First-principles data

formula  symmetry  system  expt.  theory  calculated band gap [eV]
rhombohedral CdMg2TeO6  R3, #146  -  -  hybrid DFT (HSE06)  3.7
zinc-blende CdSe  -  -3% uniaxial strain along [111]  unstrained CdSe (zincblende, F-43m): band gap 1.7 eV (300 K)  hybrid DFT (HSE06)  1.4